DFT results

PBEsol+U predicts that Na2Li2NpO5(010) (Cm) (slab thickness = 4.5 Å) has a net magnetization of 0.10 Bohr magnetons per atom.